r2SCAN+U run on Y2CrVO8 in F222 finished: highest lattice vibrational frequency = 954 1/cm, highest zone-centre LO frequency = 936 1/cm, mean phonon frequency = 385 1/cm, Debye temperature from the mean phonon frequency = 739 K, widest phononic band gap = 241 1/cm, zero-point energy (ZPE) = 71.7 meV/atom